First-principles data

Q: What does DFT (PBEsol) give for Ag2CuRu (P4mm, #99)?
A: The min. optical phonon freq. at Γ (imag. as negative) is 85.78 cm-1.

Task: estimate the rVV10+SOC result for TiMoSe2Te2 (P-6m2, #187).
Answer: calculated band gap 0.00 eV

Task: estimate the HSE06 hybrid DFT result for CdZnGeSe4 (I-4) (+2.4% uniaxial strain along [100]).
Answer: calculated band gap 1.80 eV

Task: estimate the DFT (PBEsol) result for ScAl4N5 (I4/m, #87).
Answer: elastic modulus C13 151.8 GPa, elastic modulus C33 396.9 GPa, elastic modulus C44 243.0 GPa, Poisson's ratio (Voigt–Reuss–Hill average) 0.189, longitudinal wave velocity of the polycrystalline aggregate 11.01 km s⁻¹ and polycrystalline shear wave velocity 6.816 km s⁻¹

Q: What does AM05 give for InAl2N3 (P3m1, #156) (under biaxial strain of +1.5% in the (10-10) plane)?
A: The calculated band gap is 0.87 eV.

Q: What does r2SCAN meta-GGA give for Nb3Co2Al3 (P-62m, #189)?
A: The total magnetic moment per atom is 0.28 μB/atom.

Task: estimate the SevenNet-0 (machine-learned potential) result for Ta2NiSi2 (Immm, #71).
Answer: Voigt–Reuss–Hill shear modulus 62.17 GPa, aggregate Young's modulus Y (VRH) 169.8 GPa, Poisson's ratio (Voigt–Reuss–Hill average) 0.366, longitudinal wave velocity of the polycrystalline aggregate 5.145 km s⁻¹, polycrystalline shear wave velocity 2.368 km s⁻¹ and Debye temperature (elastic) 327.4 K

Q: What does DFT (PBEsol) give for Hf2C (P-3m1, #164)?
A: The average volume per atom is 16.1 Å³ per atom.

Task: estimate the HSE12 result for ZrCo2Sb2 (I4/mmm, #139) (remark: doubtful: it relaxed to a cell whose proportions differ from the given one's by over 8%).
Answer: total magnetic moment per atom 0.56 μB/atom

Q: What does r2SCAN meta-GGA give for CdZn3SiO6 (R3m, #160)?
A: The conduction-band effective mass is 0.21 m₀.

Q: What does evGW0@r2SCAN give for PdPbF6 (R-3, #148) (under biaxial strain of +1% in the (0001) plane)?
A: The calculated minimum vertical band gap is 5.419 eV.

Task: estimate the optB88-vdW result for cubic tantalum carbide (under uniaxial strain of +3% in the [111] direction) (remark: doubtful).
Answer: total energy per atom referenced to zero strain 13.18 meV atom⁻¹

Q: What does r2SCAN+rVV10 give for ScAuTe3 (Cmc21)?
A: The heat of formation is -0.59 eV per atom.

Q: What does DFT (PBEsol) give for PbB2SiO6 (R-3, #148)?
A: The bulk modulus is 142 GPa.

Task: estimate the PET-OMat-S (machine-learned potential) result for Mg3Be2CdTe6 (Cm, #8).
Answer: polycrystalline shear wave velocity 1.931 km s⁻¹ and Debye temperature (elastic) 205.9 K

Q: What does r2SCAN+SOC give for ZrAu4Zn3 (P4/mmm, #123)?
A: The average volume per atom is 16.7 Å³ per atom.